Simulation summary

1. β-Si₃N₄(0001) passivated by 6.0 NH₂ and 6.0 NH per nm², etch step (*N)2(*NH)Si(NH2) + HF(g) + MeOH(g) → (*N)2(*NH)SiF + CH3OH(g) + NH3(g) (HF replacing NH2, with MeOH as the proton's relay), 1.50 nm² cell: rev-vdW-DF2//r2SCAN+rVV10 (remark: r2SCAN+rVV10 missed its lab check on barriers) transition state energy with respect to the separated reactants -0.18 eV, reverse activation energy from the adsorbed products 1.49 eV
2. organosilicate glass (SiCOH) with one methyl group to three Si (modelled as Si30C10O55H30), reaction Si-CH3 + HBr → Si-Br + CH4 of one molecule with one Si-CH3 bond, at one 1.83 Å bond picked for a low transition state, with the attacked Si bonded to 3 O and 1 C, and the leaving C to 3 H and 1 Si at angles of 110°, 110° and 112° to the bond: PBE0-D3(BJ) on r2SCAN+rVV10 geometries (remark: barely checked against measurements; the glass is a bond-switching model; probably about 0.2 eV too low, to judge by coupled cluster on molecules) energy of the activated complex relative to the free gas and the bare glass 1.45 eV, energy barrier relative to the most stable pre-reaction complex at the bond 1.70 eV
3. Si(111) with one Br bonded to every outermost Si atom, etch step (*Si)3SiBr + Cl(g) → Si-Cl-Si, with the radical bridging the two atoms whose bond has parted (Cl• breaking the Si-Si back bond), 1.15 nm² cell: RPBE//r2SCAN+rVV10 (remark: r2SCAN+rVV10 missed its lab check on barriers; a higher saddle may lie on the way; a lower path may exist; any barrier to the etchant's arrival is left out; semilocal DFT tends to lower or remove radicals' barriers; the saddle covers only a later part of the step; without the halogen atom's spin-orbit coupling) transition state energy with respect to the separated reactants 1.29 eV
4. Si₃₂C₁₆O₄₈H₃₂ model of organosilicate glass (SiCOH) in which one bridge in four is CH₂, reaction Si-O + CH3OH → Si-OCH3 + H-O of one molecule with one Si-O bond, at one 1.62 Å bond picked as typical, with the attacked Si bonded to 4 O, and the leaving O to 2 Si at an angle of 128° to the bond: PBE0-D3(BJ) on r2SCAN+rVV10 geometries (remark: barely checked against measurements; the glass is a bond-switching model; probably about 0.2 eV too low, to judge by coupled cluster on molecules) energy of the activated complex relative to the free gas and the bare glass 1.77 eV, energy barrier relative to the most stable pre-reaction complex at the bond 2.28 eV